Simulation summary

We ran r²SCAN on trigonal KSc₃Hf₂N₆ [#164] (face: (0 1 4)) and found that its contribution of {014} to the surface area of the equilibrium crystal shape (ECS) is 69 %.